{"compound": "Nb2V4O13", "space_group": "Cm, monoclinic", "method": "r²SCAN", "magnetic moment [μB/atom]": 0.2}
{"compound": "C4HNBr3", "space_group": "P-1, triclinic", "method": "r2SCAN+D4", "density [g/cm³]": 2.82, "energy above competing phases [meV/atom]": 470}
{"compound": "V3Te", "space_group": "Pm-3n, cubic", "system": "double counting: fixed, kelvin: 600", "method": "PBEsol+DMFT at 600 K with a fixed double counting", "magnetic ions' share of the states at the poorer edge of the gap by DMFT, taken as 0 if there is no gap or a wide band sets it [%]": 0.0}
{"compound": "Rb2FePd2Se4", "space_group": "Fmmm, orthorhombic", "method": "r2SCAN+rVV10", "density [g/cm³]": 5.34, "energy above competing phases [meV/atom]": 74, "cohesive energy [eV/atom]": 3.67}
{"compound": "LiMn2F6", "space_group": "P2_1/c, monoclinic", "method": "PBE", "formation energy [eV/atom]": -2.5}
{"compound": "SiB2O5", "space_group": "I-4", "method": "PBE", "density [g/cm³]": 1.07, "energy above competing phases [meV/atom]": 23, "cohesive energy [eV/atom]": 6.59}
{"compound": "Ba2AgFeO4", "space_group": "P4/mmm, tetragonal", "method": "r2SCAN linear response", "magnon bandwidth by linear response [meV]": 82, "Curie-Weiss temperature by linear response [K]": -680, "magnon speed by linear response [km/s]": 35.0}
{"compound": "LiLuMgWO6", "space_group": "R3, rhombohedral", "method": "r²SCAN", "volume [Å³/atom]": 11}